Simulation summary

* LaPtBN (P4/nmm), (100) surface, 3.8 Å film: hybrid DFT (HSE06) mean density of states in a window of roughly ±0.2 eV centred on EF 0.429 states/eV per atom
* hexagonal TiAl2 (P6_3/mmc), (10-10) facet, film thickness 4.4 Å: DFT (r2SCAN) mean density of states in a window of roughly ±0.2 eV centred on EF 0.899 states/eV per atom
* hexagonal LaRh2 (P6_3/mmc), (10-10) facet, film thickness 13.9 Å: r2SCAN+SOC mean density of states in a window of roughly ±0.2 eV centred on EF 0.863 states/eV per atom
* InGa4Bi, (11-20) film, about 7 Å thick, with Zn for the outermost Ga: N12 mean density of states in a window of roughly ±0.2 eV centred on EF 0.518 states/eV per atom
* tetragonal Ni2HfGe2 (I4/mmm): r2SCAN+rVV10 mean density of states in a window of roughly ±0.2 eV centred on EF 0.530 states/eV per atom
* tetragonal RhAg2Zn5 (I4/mmm), (1 0 0) facet, film thickness 7.8 Å: DFT (PBEsol) (remark: doubtful) mean density of states in a window of roughly ±0.2 eV centred on EF 0.277 states/eV per atom
* RhZn (Pm-3m), (110) surface, 10.5 Å film: DFT (r2SCAN) (remark: doubtful: the k-mesh, or the interpolation on it, may be too coarse) mean density of states in a window of roughly ±0.2 eV centred on EF 0.722 states/eV per atom
* tetragonal Co2PtPd (P4/mmm), (1 1 0) facet, film thickness 9.3 Å: hybrid DFT (HSE06) (remark: doubtful: the cells may be in different spin or electronic states, so their differences needn't come from the stated change) mean density of states in a window of roughly ±0.2 eV centred on EF 0.313 states/eV per atom, spin polarization near the Fermi level -15.64 %, largest atomic spin magnetic moment 2.614 Bohr magnetons
* orthorhombic NbV2C (Cmcm), (0 1 0) facet, film thickness 4.4 Å: hybrid DFT (HSE06) mean density of states in a window of roughly ±0.2 eV centred on EF 0.989 states/eV per atom
* orthorhombic CaLa2Zn (Immm), (0 0 1) facet, film thickness 6.1 Å: DFT (LDA) (remark: doubtful) mean density of states in a window of roughly ±0.2 eV centred on EF 1.578 states/eV per atom
* half-Heusler DyPtSb: PBEsol+SOC mean density of states in a window of roughly ±0.2 eV centred on EF 2.474 states/eV per atom, largest atomic spin magnetic moment 4.648 Bohr magnetons, magnitude of the largest atomic orbital magnetic moment 2.953 Bohr magnetons
* TiW2Mn, (110) thin film, ~9 Å thick, outermost Ti replaced by Nb: DFT (PBEsol) mean density of states in a window of roughly ±0.2 eV centred on EF 0.884 states/eV per atom, spin polarization near the Fermi level -8.15 %, largest atomic spin magnetic moment 1.495 Bohr magnetons
* tetragonal Ta2Ru3IrAl2 (P4mm): BLYP mean density of states in a window of roughly ±0.2 eV centred on EF 0.522 states/eV per atom
* Hf2CoSn (P21/m), (100) surface, 16.3 Å film: HSEsol mean density of states in a window of roughly ±0.2 eV centred on EF 0.509 states/eV per atom
* W2MoVO8, (010) thin film, with a thickness of about 10 Å, orientation given in the ordered crystal's own axes: DFT (PBEsol) (remark: doubtful) mean density of states in a window of roughly ±0.2 eV centred on EF 0.411 states/eV per atom, spin polarization near the Fermi level -0.25 %, largest atomic spin magnetic moment 1.020 Bohr magnetons
* tetragonal BaMgAg (P4/nmm), (1 0 0) facet, film thickness 7.0 Å: DFT (r2SCAN) (remark: doubtful) mean density of states in a window of roughly ±0.2 eV centred on EF 0.832 states/eV per atom